First-principles data

Within PBEsol ΔSCF on r2SCAN geometries, a Hf atom (bonded to 5 O at 1.99 to 2.09 Å; 3.5 Å into the amorphous HfO2 from the electrode's outer plane) in a stack of TiN(001)/a-HfO$_2$/TiN(001) (+5.2 O/nm²) (remark: atoms' shifts narrowly missed their lab check; one small model of the interface; the stack has a lower, rebuilt form; the oxide's binding energies are probably too high) is found to have a ΔE$_B$(Hf 4f) relative to HfF$_4$ vapor (solid referred to the Fermi level, vapor to the vacuum level) of -8.75 eV. Within PBEsol ΔSCF on r2SCAN geometries, a Hf atom (bonded to 6 O at 1.99 to 2.11 Å; 2.9 Å into the monoclinic HfO2(010) from the electrode's outer plane) in a stack of sandwich of m-phase HfO$_2$(010) between tungsten (110) slabs (oxygen content raised by 5.6 atoms per nm²) (remark: atoms' shifts narrowly missed their lab check; one small model of the interface; a final state screened by an electron from the metal, up to 1 eV under the poorly screened one; the oxide's binding energies are probably too high) is found to have a ΔE$_B$(Hf 4f) relative to HfF$_4$ vapor (solid referred to the Fermi level, vapor to the vacuum level) of -8.46 eV.